Computed values

According to LAK, OsCuC₅N₆O (I4mm, #107) has a maximum local spin moment of 0.740 μ_B.
At the rVV10 level, HfReSe₃Te (P3m1, #156) shows an incompressibility of 37 GPa.
At the SevenNet-0 (machine-learned potential) level, the lithium gold hydride LiAuH₂ (R-3m, #166) shows an elastic modulus C11 of 35.84 GPa, an elastic modulus C12 of 67.94 GPa, an elastic modulus C13 of -3.37 GPa, an elastic modulus C33 of 8.15 GPa and an elastic modulus C44 of 13.20 GPa.
According to r²SCAN+rVV10, the Co-Pt-Ni compound Co₃PtNi₂ (P2/m, #10) has a density of states N(E) averaged over approximately EF ± 0.2 eV of 0.729 states/eV per atom, an electron spin polarization in an energy window around EF of -60.88 % and a maximum local spin moment of 2.050 μ_B.
At the r²SCAN+SOC level, the Ti-Nb-Rh-Ga compound TiNbRh₆Ga₄ (Cmmm, #65) (remark: doubtful: it includes the strain energy of another functional's geometry) shows a ΔEf of -0.72 eV atom⁻¹.
At the LDA level, Li2SiTeO6 (R3) shows a hole effective mass (harmonic mean over directions) of 2.784 m_e.
At the WC level, CuGaSeTe (R3m) shows a density of states N(E) averaged over approximately EF ± 0.2 eV of 0.276 states/eV per atom.
At the SevenNet-0+D3(BJ) (machine-learned potential) level, Sr₂CaNBi (P4/mmm, #123) shows a V/N of 26.4 A^3/atom.
According to optB88-vdW, the Ta-Nb-Ir compound Ta₂Nb₂Ir₅ (Immm, #71) has a calculated band-gap energy of 0.00 eV.
According to r²SCAN+D3(BJ), S₂As₂O₉ (P2₁/c, #14) (under 1.5 GPa pressure) has a longest O bond length in the first coordination shell of 1.758 Å.
At the SOGGA11 level, the hafnium zirconium vanadium nitride Hf₃Zr₂VN₆ (P3m1, #156) shows a V/N of 11.2 A^3/atom.
At the evGW0@PBEsol level, Na2SnBrI3 (I4mm) (at 3 GPa) shows a calculated Eg^dir of 1.070 eV.